DFT results

hafnium lead carbide [#194], substitutional Si impurity at the C site (Si_C), substituted fraction x = 1/8 by SevenNet-l3i5 (machine-learned potential) => ΔE_sub 1.73 eV
C1 S3 Sc4 [#65] by WC => electronic DOS in a window of about ±0.4 eV centered on the Fermi energy 0.333 states/eV per atom
zirconium trisulfide, two-dimensional (2D) nanosheet by DFT-HSE06 => computed band gap 2.07 eV
Hf2 Ni4 Si4 Ti1 [#71], neutral Hf vacancy (V_Hf), vs. pure elements, 33 atoms/cell by r²SCAN+rVV10 => energy of formation 4.49 eV